Calculated properties

Lu1 Mn2 N1 Si1 (Cmcm) | r²SCAN | shear modulus: 86 GPa | Young's modulus of elasticity: 213 GPa
NaV2O5 (C2/m) | r²SCAN | shear modulus: 33 GPa | Young's modulus of elasticity: 83 GPa
Hf2 Ru1 W3 (R$\bar{3}$m) | r²SCAN | shear modulus: 81 GPa | Young's modulus of elasticity: 218 GPa
C14 Mo$_2$Co$_3$Si | GGA-PBEsol | shear modulus: 159 GPa | Young's modulus of elasticity: 404 GPa
Hg2 Se1 Te1 (R3m) | r2SCAN+rVV10 | shear modulus: 12 GPa | Young's modulus of elasticity: 33 GPa
Ac1 B6 C3 La2 Ni6 (Fmmm) | r²SCAN | shear modulus: 70 GPa | Young's modulus of elasticity: 184 GPa
Cs2 Hf1 O3 (Cmce) | r²SCAN | shear modulus: 12 GPa | Young's modulus of elasticity: 32 GPa
C1 K2 N2 (C2/m) | r²SCAN | shear modulus: 14 GPa | Young's modulus of elasticity: 37 GPa
Cd2 F7 Pm1 (P6$_3$/mmc) | r2SCAN+rVV10 | shear modulus: 40 GPa | Young's modulus of elasticity: 108 GPa
LiFeIr3Al (P3m1) | r²SCAN | shear modulus: 123 GPa | Young's modulus of elasticity: 311 GPa
Al3 Ge1 Ni4 (Im$\bar{3}$m) | r²SCAN | shear modulus: 71 GPa | Young's modulus of elasticity: 188 GPa
In3SbS2 (Pmn21) | r2SCAN+rVV10 | shear modulus: 21 GPa | Young's modulus of elasticity: 53 GPa
rock-salt CrN (Fm-3m) | r²SCAN | shear modulus: 194 GPa | Young's modulus of elasticity: 468 GPa [experiment: Young's modulus = 400 GPa (298 K)]
Cu1 Ga2 H1 O4 (P2$_1$/c) | r2SCAN+D4 | shear modulus: 59 GPa | Young's modulus of elasticity: 155 GPa
Zr6SiSb2 (Immm) | r²SCAN | shear modulus: 50 GPa | Young's modulus of elasticity: 131 GPa
Cd1 Ga1 Sb1 Te1 (R3m) | r2SCAN+rVV10 | shear modulus: 23 GPa | Young's modulus of elasticity: 58 GPa
Ca1 Hf2 N4 Zr1 (P2$_1$/m) | r²SCAN | shear modulus: 160 GPa | Young's modulus of elasticity: 386 GPa
P3 Sr1 (C2/m) | r2SCAN+rVV10 | shear modulus: 29 GPa | Young's modulus of elasticity: 74 GPa
Bi2OSe2 (P4/nmm) | r2SCAN+rVV10 | shear modulus: 25 GPa | Young's modulus of elasticity: 66 GPa
MnHf29N40 (Cm) | r²SCAN | shear modulus: 119 GPa | Young's modulus of elasticity: 296 GPa
Tl6Cd2Br3Cl7 (Pm) | r2SCAN+rVV10 | shear modulus: 10 GPa | Young's modulus of elasticity: 26 GPa
Bi2 C3 Hf2 Zr2 (P$\bar{3}$m1) | GGA-PBEsol | shear modulus: 33 GPa | Young's modulus of elasticity: 87 GPa
As1 Sn1 (Pbam) | r2SCAN+rVV10 | shear modulus: 14 GPa | Young's modulus of elasticity: 32 GPa
trirutile Al$_2$TeO$_6$ | r2SCAN+rVV10 | shear modulus: 148 GPa | Young's modulus of elasticity: 366 GPa